We ran PBEsol ΔSCF on r2SCAN+rVV10 geometries on a surface O atom (bonded to 3 Hf, and to O of the adsorbate; 1.7 Å below the adsorbate-free surface's top heavy atom) beside adsorbed atomic O on hydroxylated monoclinic HfO2(-111), with 2.3 terminal OH, 2.3 bridging OH and 2.3 H2O per nm² (coverage 0.76 per nm²) (remark: its lab check passed, but had no case like this; less sure, as electrons probably drifted into a level that the hole pulls down) and found that its O 1s BE (vs. E_vac of the adsorbate-free surface, one-point calibration to experiment) is 537.37 eV and its O 1s binding energy shift relative to the substrate peak is 2.48 eV.
When the band of the Si-O stretch of O bonded to La and Si (mixed with the antisymmetric Si-O stretch of O bonded to La and two Si; one mode per cell) at the reacting site before the step La-O-H* + Hf(NMe2)4 → La-O-Hf(NMe2)3* + HNMe2 (earlier: LaCp3 binds at O-H and loses Cp as CpH, then H2O replaces the grafted group's Cp with OH, releasing CpH (twice)) on SiO2(101) (α-cristobalite, 4.9 single silanols/nm²) (in-plane cell area of 1.6 nm²) is calculated with r2SCAN+rVV10 (remark: other bonds also changed, which the equation doesn't show), the mean length of the bonds involved in the stretch is 1.588 Å, the bond-parallel Cartesian force constant k∥ between the two bonded atoms is 31.6 eV/Å² and the participation of the named motion in the band is 39 %.